DFT results

hybrid DFT (HSE06) run on tetragonal GaB2N2P [I-4m2], -0.5% biaxial strain parallel to (110) finished: calculated band gap = 1.88 eV
HSE06+D3(BJ) run on trigonal Zr3S4Se2 [P3m1] finished: calculated band gap = 1.09 eV
hybrid DFT (HSE06) run on monoclinic Sn3SeTe2 [C2/c], in the unit cell of Pb3SeTe2 finished: calculated band gap = 0.30 eV
HISS run on GaBNSb [P3m1] finished: calculated band gap = 0.00 eV
rev-vdW-DF2 run on monoclinic CuAgCdSiS2Te2 [C2] (remark: doubtful: the gap is so narrow that the bands may be crossed or inverted) finished: calculated band gap = 0.06 eV
HISS+SOC run on monoclinic Cu2ZnGeS3Te [Cm] finished: calculated band gap = 1.74 eV
DFT (LDA) run on hexagonal ScNiGe [P-62m] finished: calculated band gap = 0.00 eV
evGW@r2SCAN run on orthorhombic Y3BiO7 [Cmcm] finished: calculated band gap = 3.65 eV
hybrid DFT (HSE06) run on orthorhombic TiTaWMo [Pmmm] finished: calculated band gap = 0.00 eV
HISS run on rhombohedral NaLuSb2O6 [R3], in the unit cell of NaLuBi2O6 finished: calculated band gap = 3.16 eV
HSEsol run on monoclinic Fr2Rb2CuAg3Te4 [Cm] finished: calculated band gap = 1.18 eV
AK13 run on monoclinic RbK2TlI4 [P2/m] finished: calculated band gap = 5.23 eV